[HSE06 on r2SCAN geometries] underdense amorphous InGaZnO4 of density 4.75 g/cm³, O atom (bonded to 1 In and 2 Ga; 2.87 Å from the defect) at an O vacancy holding one H (charge +1; as H on metal; the missing O was bonded to 2 In and 1 Ga; nearest metals Ga at 1.9 Å, In at 2.1 Å, In at 2.5 Å, Ga at 3.3 Å and In at 3.7 Å) (remark: such values missed their lab check; a learned potential made the glass): ¹⁷O quadrupolar coupling constant C_Q = 5.91 MHz
[r2SCAN+rVV10] free-standing (001) slab of monoclinic (P21/c) HfO2 with 4 cation layers, pristine surfaces, 2D lattice optimized, areas of the initial as-cut cell (remark: not checked against measurements; the film left that phase as it relaxed, and what it became depends on the search): lower principal in-plane strain from the bulk's lattice (positive if tensile) = -8.52 %, higher principal in-plane strain from the bulk's lattice (positive if tensile) = 6.68 %, energy gained by relaxing the in-plane lattice = 246.8 meV per cation
[PBE0-D3(BJ)//ωB97X-D3(BJ)] gas-phase dissociative ionization e⁻ + InCl3(NMe3) → InCl3⁺ + NMe3 + 2 e⁻ (remark: not checked against measurements): minimum energy thermochemically required for the reaction at 0 K = 12.35 eV
[CCSD(T)//ωB97X-D3(BJ)] removal of one oxygen atom from an isolated WOS2 molecule to leave WS2 (remark: not checked against measurements; some of this molecule's thresholds have a large triples correction; a ground state's spin is unsure): bond dissociation energy (BDE) at 0 K = 6.58 eV